Computed values

NaCa2Si3O8(OH) (space group P-1), Ca vacancy, site 2i at 0.36 0.42 0.15 by r2SCAN with HSE06 band edges => (-2/-1) CTL above the VBM 2.95 eV, (-2/-1) CTL below the CBM 3.81 eV
strontium aluminum phosphide (Sr3AlP3) (space group Cmce, No. 64), H interstitial defect (H_i) by DD-RSH-CAM => (-1/+1) CTL above the VBM 1.57 eV, (-1/+1) CTL below the CBM 0.44 eV
rock-salt SrS (space group Fm-3m, No. 225), Cr-for-Sr substitution (Cr_Sr) by r2SCAN+rVV10 with HSE06 band edges => (0/+1) CTL above the VBM 1.67 eV, (0/+1) CTL below the CBM 1.78 eV, (-1/0) CTL above the VBM 2.77 eV, (-1/0) CTL below the CBM 0.68 eV
AgIn(SO4)2 (space group C2/m, No. 12), C-for-O substitution (C_O), Wyckoff position 4i (0.25, 0, 0.44) by r2SCAN with HSE06 band edges => (+1/+2) CTL above the VBM 1.44 eV, (+1/+2) CTL below the CBM 2.87 eV, (0/+1) CTL above the VBM 1.52 eV, (0/+1) CTL below the CBM 2.79 eV, (-1/0) CTL above the VBM 3.05 eV, (-1/0) CTL below the CBM 1.26 eV
strontium aluminum niobium oxide (Sr2AlNbO6) (space group Fm-3m, No. 225), vanadium-for-Nb substitution by r2SCAN with HSE06 band edges => (0/+1) CTL above the VBM 0.60 eV, (0/+1) CTL below the CBM 3.91 eV, (-1/0) CTL above the VBM 2.75 eV, (-1/0) CTL below the CBM 1.76 eV, (-2/-1) CTL above the VBM 3.59 eV, (-2/-1) CTL below the CBM 0.93 eV
CdSe (space group P63mc), interstitial Se by r2SCAN+rVV10 with HSE06 band edges => (+1/+2) CTL above the VBM 0.22 eV, (+1/+2) CTL below the CBM 1.34 eV, (0/+1) CTL above the VBM 0.35 eV, (0/+1) CTL below the CBM 1.20 eV
K2ZrSi3O9 (space group P63/m), Al on Si's site by HSE06 (remark: further charges may be stable) => (-1/0) CTL above the VBM 1.10 eV, (-1/0) CTL below the CBM 5.58 eV
Ag2MgGeO4 (space group I-4), Nd on Ag's site, site 2c at 0 0.5 0.25 by HSE06 (remark: further charges may be stable; 4f levels left out) => (+1/+2) CTL above the VBM 1.79 eV, (+1/+2) CTL below the CBM 0.19 eV, (0/+1) CTL above the VBM 1.93 eV, (0/+1) CTL below the CBM 0.05 eV
calcite-type InBO3, In self-interstitial (In_i) by r2SCAN with HSE06 band edges (remark: further charges may be stable) => (+2/+3) CTL above the VBM 3.08 eV, (+2/+3) CTL below the CBM 1.62 eV, (+1/+2) CTL above the VBM 3.21 eV, (+1/+2) CTL below the CBM 1.49 eV
wurtzite GaN, Mn–Cd complex (Mn_Ga–Cd_Ga) by HSE06 => (0/+1) CTL above the VBM 0.85 eV, (0/+1) CTL below the CBM 2.35 eV, (-1/0) CTL above the VBM 1.30 eV, (-1/0) CTL below the CBM 1.90 eV, (-2/-1) CTL above the VBM 2.41 eV, (-2/-1) CTL below the CBM 0.79 eV
4H-SiC, vacancy–Mg complex (V_C–Mg_Si) by HSE06 => (0/+1) CTL above the VBM 0.33 eV, (0/+1) CTL below the CBM 2.81 eV, (-1/0) CTL above the VBM 2.25 eV, (-1/0) CTL below the CBM 0.89 eV, (-2/-1) CTL above the VBM 2.86 eV, (-2/-1) CTL below the CBM 0.28 eV
BaZrO3 (space group I4/mcm), N on O's site, site 4a at 0 0 0.25 by HSE06 => (+2/+3) CTL above the VBM 1.15 eV, (+2/+3) CTL below the CBM 3.55 eV, (-1/0) CTL above the VBM 1.85 eV, (-1/0) CTL below the CBM 2.84 eV
calcium indium phosphide (CaIn2P2) (space group P6_3/mmc, No. 194), Ge-for-P substitution (Ge_P) by HSE06 => (-1/0) CTL above the VBM 0.01 eV, (-1/0) CTL below the CBM 1.11 eV
Ag6SiO4(SeO4) (space group I41/amd), B on Si's site by HSE06 => (-1/0) CTL above the VBM 0.54 eV, (-1/0) CTL below the CBM 0.27 eV
La2ZnPdO6 (space group P21/c), interstitial H by HSE06 => (0/+1) CTL above the VBM 2.07 eV, (0/+1) CTL below the CBM 0.86 eV, (-1/0) CTL above the VBM 2.58 eV, (-1/0) CTL below the CBM 0.36 eV
alpha-PbO2-type SnO2 (space group Pbcn, No. 60), Ga-for-Sn substitution (Ga_Sn) by HSE06 (remark: further charges may be stable) => (-1/0) CTL above the VBM 1.09 eV, (-1/0) CTL below the CBM 2.04 eV
chalcopyrite MgSiAs2 (space group I-42d), Li on Mg's site by r2SCAN with HSE06 band edges => (-1/0) CTL above the VBM 0.04 eV, (-1/0) CTL below the CBM 1.77 eV
ScSbTe3 (space group Pnma, No. 62), Te self-interstitial (Te_i) by r2SCAN+rVV10 with HSE06 band edges (remark: further charges may be stable) => (-2/0) CTL above the VBM 0.80 eV, (-2/0) CTL below the CBM 0.35 eV
hafnium sulfide (HfS2) (space group R-3m, No. 166), F-for-S substitution (F_S), 6c site (0, 0, 0.21) by HSE06 => (0/+1) CTL above the VBM 1.80 eV, (0/+1) CTL below the CBM 0.02 eV
Ba3ZnNb2O9 (space group P-3m1), Nb on Zn's site by HSE06 => (+2/+3) CTL above the VBM 3.72 eV, (+2/+3) CTL below the CBM 0.63 eV, (0/+2) CTL above the VBM 3.85 eV, (0/+2) CTL below the CBM 0.50 eV
K2GeAs2 (space group Ibam), K vacancy by r2SCAN+rVV10 with HSE06 band edges (remark: further charges may be stable) => (-1/0) CTL above the VBM 0.27 eV, (-1/0) CTL below the CBM 1.30 eV
Sr2(NO3)(OH)3 (space group P-62m, No. 189), Li interstitial defect (Li_i) by r2SCAN with HSE06 band edges => (0/+1) CTL above the VBM 2.81 eV, (0/+1) CTL below the CBM 1.93 eV
monoclinic ZrO2 (space group P2_1/c, No. 14), Ta–Mg complex (Ta_Zr–Mg_Zr) by PBE0 (remark: the host may rearrange around Mg_Zr–Ta_Zr(+2); the host may rearrange around Mg_Zr–Ta_Zr(+1)) => (+1/+2) CTL above the VBM 0.96 eV
trigonal Mg3Bi2, O-for-Bi substitution (O_Bi) by DD-RSH-CAM => (0/+1) CTL above the VBM 0.18 eV, (0/+1) CTL below the CBM 0.00 eV